DFT results

crystal; symmetry; system; method; remark; result
monoclinic Na2AgAl3O6; C2/c, #15; -; r2SCAN+D3(BJ); -; volume 9.7 Å³ per atom
TaNbN2; P-6; -; DFT (PBE); doubtful: it includes the strain energy of another functional's geometry; energy of formation -1.17 eV per atom
HfSSe; P3m1; +4.5% shear strain between [0001] and [1-100]; HSE06@PBE; -; calculated band gap 1.28 eV
trigonal Cd2Bi2Te5; P-3m1, #164; -0.75% strain applied along the [1-100] axis; rev-vdW-DF2; -; mean transverse strain 0.244 %
trigonal Ga2Al4SbAs5; P3m1, #156; -; DFT (PBEsol); -; bulk modulus 66 GPa
CoBiSbTe4; -; sheet; DFT (PBE); -; "spin polarisation near the Fermi level 73.50 %; largest spin moment on one atom 0.869 μB"
cubic Ba2NaRuO6; Fm-3m, #225; -; DFT (PBEsol); -; net moment 0.03 μB per atom
SnC; P63mc; at 12 GPa; HSE06@PBE; -; calculated band gap 2.20 eV